Task: estimate the rev-vdW-DF2 result for solid Y(thd)3(C7H10N2) (C7H10N2 has SMILES CN(C)c1ccncc1) (molecular crystal, sp. gr. P21, primitive cell with 2 formula units, hypothetical packing borrowed from the Tb analogue).
Answer: Y-O bond length (avg.) 2.288 Å, Y-N bond length (avg.) 2.503 Å, shortest intermolecular C···H distance 2.69 Å, closest intermolecular H···H contact 2.13 Å, closest intermolecular C···C contact 3.39 Å and shortest intermolecular Y···C distance 4.26 Å